First-principles data

InAl3P4 (P-43m), antimony substituting for aluminum (Sb_Al), an ordered alloy | r2SCAN meta-GGA | antimony Bader net charge at a total defect charge of +2: 0.88 e | antimony Bader net charge at a total defect charge of +1: 0.82 e | antimony Bader net charge at a total defect charge of 0: 0.78 e | antimony Bader net charge at a total defect charge of -1: 0.50 e
clean AlN(11-20), neutral Sb atom on N's site, 1.07 nm² cell | r²SCAN+rVV10 (remark: charges from the smooth valence density) | Bader charge of the Sb atom (in the fifth atomic layer): -2.08 e